At the PBE+D3(BJ) level, WMoS$_{3}$Se (space group P3m1, no. 156) shows a cell length a of 3.180 Å and a c-axis lattice parameter of 12.26 Å.
According to DFT (PBE), the (100) TiAl3-type TaPd$_{3}$ surface (film 5.9 angstroms in thickness) has a density of states N(E) averaged over approximately E$_{F}$ ± 0.2 eV of 0.791 states/eV per atom.
At the DFT (PBEsol) level, Ga$_{3}$AsSb$_{2}$ (space group P3m1, no. 156) (remark: doubtful) shows a density of states N(E) averaged over approximately E$_{F}$ ± 0.2 eV of 0.030 states/eV per atom.
At the r2SCAN meta-GGA level, the (010) TiVO$_{4}$ surface (space group Pmn2$_{1}$, no. 31) (film 11.1 angstroms in thickness) (remark: doubtful: it includes the strain energy of another functional's geometry) shows a surface energy of 0.71 J/m2.